fluorinated (1̄11)-oriented slab of monoclinic ZrO₂ with 18.0 × 10¹⁴ fluorine atoms per cm², reaction Zr* + 4 F* + CH4(g) → Zr vacancy + ZrF3(CH3)(g) + HF(g) at a top Zr atom (originally bonded to 6 F; already out on the surface, 6.4 Å from its lattice site), in a rebuilt form of the surface, 1.33 nm² cell / HSE06-D3(BJ)//r2SCAN+rVV10 (remark: r2SCAN+rVV10 missed its lab check on which materials etch; the surface has many rebuilt forms, and lower ones may exist; the surface is metastable, as it has a lower form) / ΔE_overall per atom removed 4.72 eV
crystalline HfF₄ (C2/c), etch reaction HfF4(s) + 3 NH3(g) → HfF(NH2)3(g) + 3 HF(g) / HSE06-D3(BJ)//r2SCAN+rVV10 (remark: only r2SCAN+rVV10 has a lab check's verdict) / ΔE_overall per atom removed 5.83 eV
SrF₂ (111), reaction Sr* + 2 F* + 2 HNMe2(g) → Sr vacancy + Sr(NMe2)2(g) + 2 HF(g) at a top Sr atom (originally bonded to 7 F), 1.29 nm² cell / rev-vdW-DF2//r2SCAN+rVV10 (remark: r2SCAN+rVV10 missed its lab check on which materials etch) / ΔE_overall per atom removed 9.52 eV
crystalline ScF₃ (Pm-3m), etch reaction ScF3(s) + 2 NH3(g) → ScF(NH2)2(g) + 2 HF(g) / ωB97M-V//r2SCAN+rVV10 (remark: only r2SCAN+rVV10 has a lab check's verdict) / ΔE_overall per atom removed 6.39 eV
alpha-AlF₃ (011̄2), 6-fold coordinated site, reaction Al* + 3 F* + SiH4(g) → Al vacancy + AlHF2(g) + SiH3F(g) at a top Al atom (originally bonded to 6 F), 1.92 nm² cell / HSE06-D3(BJ)//r2SCAN+rVV10 (remark: r2SCAN+rVV10 missed its lab check on which materials etch) / ΔE_overall per atom removed 5.74 eV
LaCl₃ (101̄0), reaction La* + 3 Cl* + 2 PEt3(g) → La vacancy + LaCl3(PEt3)2(g) at a top La atom (originally bonded to 8 Cl), 1.96 nm² cell / RPBE//r2SCAN+rVV10 (remark: not checked against measurements) / ΔE_overall per atom removed 0.76 eV
amorphous ZrF4, reaction Zr* + 4 F* + 3 Ga(NMe2)3(g) → Zr vacancy + ZrF(NMe2)3(g) + 3 GaF(NMe2)2(g) at a top Zr atom (originally bonded to 6 F), 1.39 nm² cell / r2SCAN+rVV10 (remark: this method missed its lab check on which materials etch; one site of one small amorphous model) / ΔE_overall per atom removed 4.31 eV
fluorinated α-phase Al₂O₃(0001) with 10.2 F per square nanometre, reaction Al* + 3 F* + 2 CH3CN(g) → Al vacancy + AlF3(CH3CN)2(g) at a top Al atom (originally bonded to 3 F and 3 O), in a rebuilt form of the surface, 1.37 nm² cell / RPBE//r2SCAN+rVV10 (remark: not checked against measurements; the surface has many rebuilt forms, and lower ones may exist) / ΔE_overall per atom removed 1.46 eV
SnF₄ (001), reaction Sn* + 4 F* + 3 H2O(g) → Sn vacancy + SnF(OH)3(g) + 3 HF(g) at a top Sn atom (originally bonded to 6 F), 1.65 nm² cell / RPBE//r2SCAN+rVV10 (remark: r2SCAN+rVV10 missed its lab check on which materials etch) / ΔE_overall per atom removed 2.29 eV
crystalline PdCl₂ (Pnnm), etch reaction PdCl2(s) + NMe3(g) → PdCl2(NMe3)(g) / rev-vdW-DF2//r2SCAN+rVV10 (remark: only r2SCAN+rVV10 has a lab check's verdict) / ΔE_overall per atom removed 0.97 eV
fluorinated rutile SnO₂(110) (9.3 F/nm²), reaction Sn* + 4 F* + THF(g) → Sn vacancy + SnF4(THF)(g) at a top Sn atom (originally bonded to 5 O and 1 F), 1.29 nm² cell / r2SCAN+rVV10 (remark: not checked against measurements; sensitive to the slab's thickness) / ΔE_overall per atom removed 4.75 eV
crystalline ZnF₂ (P42/mnm), etch reaction ZnF2(s) + 2 Hacnac(g) → Zn(acnac)2(g) + 2 HF(g) (acnac = 4-iminopent-2-en-2-olate) / rev-vdW-DF2//r2SCAN+rVV10 (remark: only r2SCAN+rVV10 has a lab check's verdict) / ΔE_overall per atom removed 1.48 eV